Calculated properties

r²SCAN+rVV10 with HSE06 band edges run on rhombohedral BiI₃(0001) on top of hexagonal MgTe(101̄0) finished: VBM of BiI₃ relative to MgTe = -1.35 eV